Calculated properties

PBEsol run on rhombohedral Ca₂MgNi₁₆ [#160], partner: sapphire(0001), face: (0 0 1) finished: PBEsol work of adhesion on sapphire(0001) = 1.41 J m-2, PBEsol-calculated wetting ratio on (0001)-oriented sapphire = 0.36